Simulation summary

Q: What does r2SCAN+rVV10 give for the reaction C (second layer) + Si (top layer) → C (top layer) + Si (second layer) (direct exchange between the top two layers; the two bonded atoms swap places directly, with no adatom or vacancy to help) on clean Si(001)-2x1 with its in-plane lattice constant changed by −3.0% (surface supercell of 2.22 nm²) (remark: not checked against measurements; a bare dimer is flat rather than buckled in some state)?
A: The activation barrier is 2.68 eV and the reverse barrier is 2.82 eV.